Simulation summary

initially bare Nb(110), after adsorbing 3.3 S per nm², 0.92 nm² cell | r2SCAN+rVV10 | q_Nb from Bader analysis before modification, averaged over surface Nb that will bond to 1 added S -0.10 e | Q_Bader (mean, after modification) of surface Nb bonded to 1 added S 0.21 e | initial mean bond distance to back-bonded Nb neighbors, intact bonds, for surface Nb that takes up 1 added S 2.827 Å | dbb(Nb–Nb), mean over intact back bonds, after modification, surface Nb bonded to 1 added S 2.835 Å
surface obtained from clean α-MoO3(010) by exchanging 3.1 O/nm² for 2 Cl apiece, surface unit cell of 1.29 nm² | r2SCAN+rVV10 (remark: a rebuilt layer, which a real surface needn't reach; the slab may be too thin) | q_Mo from Bader analysis before modification, averaged over surface Mo that will bond to 1 added Cl 2.80 e | Q_Bader (mean, after modification) of surface Mo bonded to 1 added Cl 2.73 e | pre-modification average Mo–O back-bond distance (bonds that remain unbroken) at surface Mo sites that bind 1 added Cl 1.953 Å | mean Mo–O back-bond length after modification, intact back bonds of surface Mo bonded to 1 added Cl 1.908 Å
clean (001) surface of anatase TiO2 with 7.0 O nm⁻² exchanged for F at a ratio of 2 F per O, surface unit cell of 1.28 nm² | r2SCAN+rVV10 (remark: the starting surface has a lower form) | q_Ti from Bader analysis before modification, averaged over surface Ti that will bond to 1 added F 2.37 e | Q_Bader (mean, after modification) of surface Ti bonded to 1 added F 2.37 e | pre-modification average Ti–O back-bond distance (bonds that remain unbroken) at surface Ti sites that bind 1 added F 1.949 Å | mean Ti–O back-bond length after modification, intact back bonds of surface Ti bonded to 1 added F 1.920 Å
HF-adsorbed β-Si3N4(0001) (rearranged, initially clean, 0.7 molecules/nm²), surface unit cell of 1.50 nm² | r2SCAN+rVV10 | q_N from Bader analysis before modification, averaged over surface N that will bond to 1 added H -2.25 e | Q_Bader (mean, after modification) of surface N bonded to 1 added H -1.97 e | pre-modification average N–Si back-bond distance (bonds that remain unbroken) at surface N sites that bind 1 added H 1.652 Å | mean N–Si back-bond length after modification, intact back bonds of surface N bonded to 1 added H 1.747 Å
Cl-covered In0.5Ga0.5As(110) at a coverage of 8.2 Cl atoms/nm², starting from the clean surface, surface unit cell of 1.46 nm² | r2SCAN+rVV10 (remark: a rebuilt layer, which a real surface needn't reach; the alloy is an ordered stand-in) | initial mean Bader charge on lifted surface Ga with 3 bonds to added Cl 0.67 e | ⟨q_Bader⟩ after modification, lifted surface Ga bonded to 3 added Cl 1.37 e
initially bare Ag(111), after adsorbing 3.5 S per nm², 0.86 nm² cell | r2SCAN+rVV10 | q_Ag from Bader analysis before modification, averaged over surface Ag that will bond to 1 added S -0.02 e | Q_Bader (mean, after modification) of surface Ag bonded to 1 added S 0.13 e | initial mean bond distance to back-bonded Ag neighbors, intact bonds, for surface Ag that takes up 1 added S 2.881 Å | dbb(Ag–Ag), mean over intact back bonds, after modification, surface Ag bonded to 1 added S 2.884 Å
initially bare NiSi(010), in the setting Pnma, whose b is the shortest axis, after adsorbing 28.3 F per nm², 1.13 nm² cell | r2SCAN+rVV10 (remark: a rebuilt layer, which a real surface needn't reach; the starting surface has a lower form) | q_Ni from Bader analysis before modification, averaged over surface Ni that will bond to 2 added F -0.41 e | Q_Bader (mean, after modification) of surface Ni bonded to 2 added F -0.06 e | pre-modification average Ni–Si back-bond distance (bonds that remain unbroken) at surface Ni sites that bind 2 added F 2.277 Å | mean Ni–Si back-bond length after modification, intact back bonds of surface Ni bonded to 2 added F 2.331 Å
Br-covered InP(110) at a coverage of 5.4 Br atoms/nm², starting from the clean surface, surface unit cell of 1.47 nm² | r2SCAN+rVV10 (remark: a rebuilt layer, which a real surface needn't reach) | q_In from Bader analysis before modification, averaged over surface In that will bond to 1 added Br 0.90 e | Q_Bader (mean, after modification) of surface In bonded to 1 added Br 1.08 e | pre-modification average In–P back-bond distance (bonds that remain unbroken) at surface In sites that bind 1 added Br 2.533 Å | mean In–P back-bond length after modification, intact back bonds of surface In bonded to 1 added Br 2.558 Å
GaN(10-10) carrying 1.0 × 10¹⁴ HCl cm⁻² on a termination of one OH per top Ga and one H per top N, surface unit cell of 0.99 nm² | r2SCAN+rVV10 (remark: a rebuilt layer, which a real surface needn't reach) | q_Ga from Bader analysis before modification, averaged over surface Ga that will bond to 1 added Cl 1.75 e | Q_Bader (mean, after modification) of surface Ga bonded to 1 added Cl 1.73 e | pre-modification average Ga–N back-bond distance (bonds that remain unbroken) at surface Ga sites that bind 1 added Cl 1.943 Å | mean Ga–N back-bond length after modification, intact back bonds of surface Ga bonded to 1 added Cl 1.921 Å
initially bare tetragonal SrTiO3(001), SrO-ended, after adsorbing 14.9 HCl per nm², 1.21 nm² cell | r2SCAN+rVV10 (remark: a lower structure may exist; a rebuilt layer, which a real surface needn't reach) | initial mean Bader charge on lifted surface Sr with 6 bonds to added Cl 1.61 e | ⟨q_Bader⟩ after modification, lifted surface Sr bonded to 6 added Cl 1.64 e | initial mean length of the Sr–O back bonds that survive modification, for surface Sr that ends up lifted and bonded to 6 added Cl 2.759 Å | average length of the remaining back bonds to O on the modified surface, for lifted surface Sr binding 6 added Cl 2.703 Å
bare buckled-dimer Ge(100), p(2×2) cell, following sulfur adsorption to 3.1 × 10¹⁴ cm⁻², surface unit cell of 1.28 nm² | r2SCAN+rVV10 (remark: a rebuilt layer, which a real surface needn't reach) | q_Ge from Bader analysis before modification, averaged over surface Ge that will bond to 2 added S 0.07 e | Q_Bader (mean, after modification) of surface Ge bonded to 2 added S 0.67 e | initial mean bond distance to back-bonded Ge neighbors, intact bonds, for surface Ge that takes up 2 added S 2.484 Å | dbb(Ge–Ge), mean over intact back bonds, after modification, surface Ge bonded to 2 added S 2.447 Å
MoS2 nanosheet one layer thick, carrying 8.6 Cl adatoms per square nanometre, surface unit cell of 1.40 nm² | r2SCAN+rVV10 (remark: a rebuilt layer, which a real surface needn't reach; its electronic state is in doubt) | q_S from Bader analysis before modification, averaged over surface S that will bond to 1 added Cl -0.66 e | Q_Bader (mean, after modification) of surface S bonded to 1 added Cl -0.15 e | pre-modification average S–Mo back-bond distance (bonds that remain unbroken) at surface S sites that bind 1 added Cl 2.403 Å | mean S–Mo back-bond length after modification, intact back bonds of surface S bonded to 1 added Cl 2.370 Å
initially bare ZrN(100), after adsorbing 19.1 Cl per nm², 0.84 nm² cell | r2SCAN+rVV10 (remark: a rebuilt layer, which a real surface needn't reach; its electronic state is in doubt; the slab may be too thin) | initial mean Bader charge on lifted surface Zr with 3 bonds to added Cl 1.95 e | ⟨q_Bader⟩ after modification, lifted surface Zr bonded to 3 added Cl 2.31 e | initial mean length of the Zr–N back bonds that survive modification, for surface Zr that ends up lifted and bonded to 3 added Cl 2.282 Å | average length of the remaining back bonds to N on the modified surface, for lifted surface Zr binding 3 added Cl 2.107 Å
initially bare Co(0001), after adsorbing 28.5 H per nm², 0.63 nm² cell | r2SCAN+rVV10 (remark: a lower structure may exist) | q_Co from Bader analysis before modification, averaged over surface Co that will bond to 1 added H 0.02 e | Q_Bader (mean, after modification) of surface Co bonded to 1 added H 0.08 e | initial mean bond distance to back-bonded Co neighbors, intact bonds, for surface Co that takes up 1 added H 2.454 Å | dbb(Co–Co), mean over intact back bonds, after modification, surface Co bonded to 1 added H 2.480 Å
H/β-Ga2O3(010) (reconstructed, no other adsorbates, H coverage 20.4 nm⁻²), surface unit cell of 1.37 nm² | r2SCAN+rVV10 (remark: a rebuilt layer, which a real surface needn't reach) | initial mean Bader charge on lifted surface O with 2 bonds to added H -1.32 e | ⟨q_Bader⟩ after modification, lifted surface O bonded to 2 added H -1.19 e
reconstructed C54 TiSi2(001) slab with 7.7 I per nm² adsorbed, surface unit cell of 1.57 nm² | r2SCAN+rVV10 (remark: a rebuilt layer, which a real surface needn't reach) | q_Si from Bader analysis before modification, averaged over surface Si that will bond to 1 added I -0.52 e | Q_Bader (mean, after modification) of surface Si bonded to 1 added I -0.24 e | mean length of the intact back bonds to Si, Ti before the modification (surface Si bonded to 1 I of the added atoms) 2.569 Å | mean length of the intact back bonds to Si, Ti after the modification (surface Si bonded to 1 I of the added atoms) 2.613 Å